First-principles data

Compound & System & Method & Si–F distance of the newly created bond at the product geometry [angstrom] & O–P distance of the newly created bond at the product geometry [angstrom] \\
\hline
α-cristobalite SiO2(101) surface with 4.9 single silanols/nm² & etch step (*O)3SiF + PF5(g) → (*O)2SiF2 + *OPF4 (PF5 breaking the Si-O back bond), 1.63 nm² cell & r²SCAN+rVV10 & 1.58 & 1.60 \\